Calculated properties

Formula & Case & Method & Remark & Result \\
\hline
solid As4O6 (SMILES O1[As]2O[As]3O[As]1O[As](O2)O3) & molecular crystal, space group Fd-3m, 2 formula units per primitive cell & rev-vdW-DF2 & this method missed its lab check on differences between like compounds; this functional's sublimation energies depend on the pseudopotentials & sublimation energy excluding zero-point and thermal contributions 126.3 kJ mol⁻¹; sublimation enthalpy ΔH$_{sub}$ at 298 K 121.8 kJ mol⁻¹; E$_{coh}$ (relative to isolated molecules at the in-crystal geometry) 133.3 kJ mol⁻¹; ΔE$_{intra}$ (crystal conformation → relaxed gas-phase conformation) -7.0 kJ mol⁻¹ \\
ZrF$_4$ sublimation as Zr$_2$F$_8$ vapor (2 formula units per gas molecule) & framework structure, space group P42/m, 8 formula units per primitive cell & PBE0-D4//rev-vdW-DF2 & the same calculation in rev-vdW-DF2 missed its lab check on differences between like compounds & sublimation energy excluding zero-point and thermal contributions 324.3 kJ mol⁻¹; sublimation enthalpy ΔH$_{sub}$ at 298 K 320.3 kJ mol⁻¹ \\
solid Ni(S2CNEt2)2 & P21/c molecular crystal with 2 formula units in the primitive unit cell & rev-vdW-DF2 & this method missed its lab check on differences between like compounds; this functional's sublimation energies depend on the pseudopotentials & sublimation energy excluding zero-point and thermal contributions 165.5 kJ mol⁻¹; sublimation enthalpy ΔH$_{sub}$ at 298 K 162.3 kJ mol⁻¹; E$_{coh}$ (relative to isolated molecules at the in-crystal geometry) 169.2 kJ mol⁻¹; ΔE$_{intra}$ (crystal conformation → relaxed gas-phase conformation) -3.7 kJ mol⁻¹ \\
direct conversion of solid Ta$_4$Cl$_{16}$F$_4$ into Ta$_4$Cl$_{16}$F$_4$ vapor & molecular crystal, space group I$\bar{4}$, Z = 1 in the primitive cell & r2SCAN-D4//rev-vdW-DF2 & the same calculation in rev-vdW-DF2 missed its lab check on differences between like compounds & sublimation energy excluding zero-point and thermal contributions 114.1 kJ mol⁻¹; sublimation enthalpy ΔH$_{sub}$ at 298 K 109.1 kJ mol⁻¹; van der Waals (D4) contribution to the static-lattice sublimation energy 80.4 kJ mol⁻¹ \\